DFT results

Crystal & Symmetry & Method & Volume [Å³/atom] \\
\hline
K₆CdF₈ & Fm3̄m & r2SCAN & 20 \\
MgIn₆Bi & C2/m & r2SCAN & 29 \\
La₂Ga₂IBr & P3m1 & r2SCAN+rVV10 & 31 \\
NaCePuCl₆ & P4₂nm & r2SCAN+U & 31 \\
BaAg₁₀In₂ & Fmmm & r2SCAN & 21 \\
Na₃Sr₂PdO₆ & C2/m & r2SCAN & 14 \\
Nb6RhZn & I4/mmm & r2SCAN & 17 \\
ZrCu₂Zn₁₀ & Fmmm & r2SCAN & 14 \\
Ca5AuSi2 & I4/mcm & r2SCAN & 27 \\
YCu₂Se₃ & C2/m & r2SCAN & 23 \\
CrGeNbO₆ & P4₂nm & r2SCAN+U & 10 \\
Cs₂AgZnF₆ & I4/mmm & r2SCAN & 16 \\
Sr₂Rh₄PtSn₃ & P4̄m2 & r2SCAN & 21 \\
Fr₃HI₂ & P3̄m1 & r2SCAN+rVV10 & 50 \\
NiGeS₃ & Amm2 & r2SCAN+rVV10 & 25 \\
ScMo6S8 & P1 & r2SCAN & 19 \\